DFT results

With r2SCAN, we obtain for the recoil ejection of Mo from the surface of clean Mo(100) (impulse to the outermost Mo atom at 25° from the outward normal along a random open azimuth, 9 Mo–Mo bonds to the surface, 0.79 nm² surface cell at 0 K) (remark: this method missed its lab check on differences between elements' cohesive energies) an unrelaxed removal energy of neutral Mo (all atoms fixed) of 6.38 eV.
Calculations on an O atom (bonded to 1 In, 1 Ga and 1 Zn at 1.83 to 2.09 Å) in amorphous In-Ga-Zn oxide (In:Ga:Zn = 2:3:1) (defect-free, quenched sample 6) with HSE06 on r2SCAN geometries (remark: such values missed their lab check; a learned potential made the glass) yield a ¹⁷O QCC (C_Q) of 4.69 MHz.
With r2SCAN-D4//ωB97X-D3(BJ), we obtain for the metathesis reaction HfH3(CH3O) + AlH3 → HfH4 + AlH2(CH3O) in the gas phase (remark: not checked against measurements) a ΔHr(T = 298 K) of 88.2 kJ mol⁻¹.
Calculations on the reaction Zr(CH3)F3* → ZrF3* + CH3* on Al-terminated D0₂₃-ZrAl3(110) with optB88-vdW//rev-vdW-DF2 (remark: the same calculation in rev-vdW-DF2 missed its lab check) yield an Ea from the adsorbed reactant of 0.99 eV.
Calculations on CO2 on Si-terminated Mo3Si(110) with 3.0 preadsorbed CO per nm² (supercell area of 1.35 nm²) with r2SCAN+rVV10//rev-vdW-DF2 (remark: the same calculation in rev-vdW-DF2 missed its lab check on clean surfaces) yield an adsorption energy (negative values indicate binding) of -0.63 eV and a change in E_ads with respect to the pristine surface (positive = less strongly bound) of -0.16 eV.
Calculations on vacancy-mediated Os diffusion in cubic RuTi (space group Pm-3m, no. 221) (substitutional on the Ti site, paired with V_Ti) with RPBE on r2SCAN geometries (remark: the same calculation in r2SCAN missed its lab check; may not be converged with the cell's size; an upper bound) yield an activation energy of diffusion at a fixed vacancy concentration of 2.50 eV.
Calculations on a complex of an Y atom occupying a Zr lattice site and a Ta atom occupying a Zr lattice site (Y_Zr–Ta_Zr) in m-zirconium oxide (charge -1, spin 1/2, about C1 symmetry, nucleus: O with 1 Zr at 2.01 Å, 1 Ta at 2.03 Å and 1 Y at 2.29 Å, 2.03 Å from the atom with the most spin) with DD-PBE0 on HSE06 geometries yield a Fermi contact hyperfine coupling a_iso of ¹⁷O of 5.02 MHz, an anisotropic ¹⁷O hyperfine coupling constant b (A∥ = a + 2b) of -2.56 MHz, an electric quadrupole interaction constant eQV_zz/h of O-17 of -1.75 MHz and a spin density integrated over the atom's Voronoi cell of 0.033 electrons.
Calculations on an Ag atom occupying a Hf lattice site (Ag_Hf) in ordered Hf0.5Zr0.5O2 (space group P-1, no. 2) (ordered alloy) with r2SCAN (remark: the spin is unsure) yield a number of unpaired electrons per defect of charge +1 of 0.0, a number of unpaired electrons per defect of charge -1 of 0.0, a number of unpaired electrons per defect of charge -2 of 1, a number of unpaired electrons per defect of charge -3 of 0.0 and an Ag local moment for q = -2 (PAW sphere) of 0.47 μ_B.